formula	theory	remark	mean d-band energy of surface-layer Pt relative to the Fermi energy [eV]
Pt(111) under 1.5% of biaxial compression	r2SCAN+rVV10	the program warned about an electronic state	-2.41